First-principles data

A Se_O center in baddeleyite (ZrO₂) (charge -1, spin 1/2, on the O site with 3 Zr at a mean 2.09 Å, about C1 symmetry, nucleus: Se with 4 Zr at 2.48 to 2.96 Å and 3 O at 2.68 to 2.79 Å, part of the defect, 2.49 Å from the atom with the most spin) was studied in HSE06, where its net spin on the atom (in its Voronoi cell) equals 0.010 electrons, its net s spin on the atom (in its PAW sphere) equals -0.001 electrons, its net p spin on the atom (in its PAW sphere) equals -0.006 electrons and its net d spin on the atom (in its PAW sphere) equals 0.004 electrons.
Se on Si's site in zinc-blende SiGe (F-43m) (an ordered alloy, charge +1, spin 1/2, about Td symmetry, nucleus: Si with 4 Ge at 2.40 Å, 5.92 Å from the atom with the most spin, mean of 12 alike) was studied in HSE06, where its net spin on the atom (in its Voronoi cell) equals 0.008 electrons, its net s spin on the atom (in its PAW sphere) equals 0.001 electrons and its net p spin on the atom (in its PAW sphere) equals 0.002 electrons.
C_As–Ga_As in zinc-blende GaAs (charge 0, spin 1/2, about Cs symmetry, nucleus: As with 4 Ga at 2.45 to 2.47 Å, 4.02 Å from the atom with the most spin, mean of 2 alike) was studied in DD-PBE0 on HSE06 geometries (remark: probably depends on the cell's size), where its net spin on the atom (in its Voronoi cell) equals 0.060 electrons.
Within HSE06, N_O–N_O in cubic Y₂O₃ (charge -1, spin 1/2, about C2 symmetry, nucleus: Y with 2 N at 2.25 to 2.26 Å and 4 O at 2.30 to 2.35 Å, 2.25 Å from the atom with the most spin) (remark: this charge is never the stable one) is found to have a net spin on the atom (in its Voronoi cell) of -0.022 electrons, a net s spin on the atom (in its PAW sphere) of -0.003 electrons, a net p spin on the atom (in its PAW sphere) of -0.006 electrons, a net d spin on the atom (in its PAW sphere) of -0.020 electrons and a net f spin on the atom (in its PAW sphere) of 0.005 electrons.
Within DD-PBE0 on HSE06 geometries, a Cr_Ti center in rutile (TiO₂) (charge -1, spin 3/2, about D2h symmetry, nucleus: Cr with 6 O at 1.98 to 2.00 Å, part of the defect and with the most spin) is found to have a net spin on the atom (in its Voronoi cell) of 2.769 electrons.
S on C's site next to interstitial N in 4H-SiC (P63mc) (4H polytype, charge 0, spin 1/2, on the hexagonal site of C, about C1 symmetry, nucleus: C with 4 Si at 1.86 to 1.90 Å, 1.86 Å from the atom with the most spin) was studied in r2SCAN on HSE06 geometries (remark: this charge is never the stable one), where its net spin on the atom (in its Voronoi cell) equals 0.029 electrons.
Within HSE06, Au_Si–Liᵢ in Si-I (charge 0, spin 1, about C3v symmetry, nucleus: Si with 3 Si at 2.35 to 2.36 Å, 1 Au at 2.45 Å and 1 Li at 2.70 Å, 2.45 Å from the atom with the most spin, mean of 3 alike) (remark: the ground state is unsure) is found to have a net spin on the atom (in its Voronoi cell) of 0.246 electrons, a net s spin on the atom (in its PAW sphere) of 0.014 electrons, a net p spin on the atom (in its PAW sphere) of 0.092 electrons and a net d spin on the atom (in its PAW sphere) of 0.003 electrons.
Within DD-PBE0 on HSE06 geometries, Mg_Si–Si_N in beta-Si₃N₄ (charge -2, spin 1/2, on the N site with 3 Si at a mean 1.74 Å, about Cs symmetry, nucleus: Si with 4 N at 1.75 to 1.76 Å, 2.83 Å from the atom with the most spin) is found to have a net spin on the atom (in its Voronoi cell) of 0.029 electrons.
Within HSE06, Mg_Hf–W_Hf in monoclinic HfO₂ (P2₁/c) (charge +1, spin 1/2, about C1 symmetry, nucleus: Hf with 7 O at 2.03 to 2.21 Å, 2.17 Å from the atom with the most spin) (remark: this charge is never the stable one) is found to have a net spin on the atom (in its Voronoi cell) of -0.011 electrons, a net s spin on the atom (in its PAW sphere) of -0.001 electrons, a net p spin on the atom (in its PAW sphere) of -0.001 electrons and a net d spin on the atom (in its PAW sphere) of -0.012 electrons.
Within PBEsol on HSE06 geometries, P_Si–V_Hf in HfSiO₄ (I4₁/amd) (charge 0, spin 1/2, about C1 symmetry, nucleus: Hf with 8 O at 1.97 to 2.36 Å, 2.36 Å from the atom with the most spin) (remark: this charge is never the stable one) is found to have a net spin on the atom (in its Voronoi cell) of -0.008 electrons.
Mg on C's site next to a vacancy of C in C (Fd-3m) (charge -1, spin 3/2, about C2h symmetry, nucleus: C with 4 C at 1.50 to 1.55 Å, 1.5 Å from the atom with the most spin, mean of 4 alike) was studied in r2SCAN on HSE06 geometries (remark: the ground state is unsure), where its net spin on the atom (in its Voronoi cell) equals 0.003 electrons.
Within DD-PBE0 on HSE06 geometries, Al_Ga–Mn_Ga in wurtzite GaN (P6₃mc) (charge 0, spin 2, about Cs symmetry, nucleus: Ga with 4 N at 1.94 to 1.95 Å, 3.2 Å from the atom with the most spin, mean of 2 alike) is found to have a net spin on the atom (in its Voronoi cell) of 0.011 electrons.